Calculated properties

We ran PBE0 on FeNa₂O₃ (space group Cmc2₁, #36) (+0.5% (001) biaxial strain) and found that its net spin moment is 0.00 μB/atom.
We ran DFT-PBE on L10-ordered GaMn and found that its net spin moment is 1.24 μB/atom.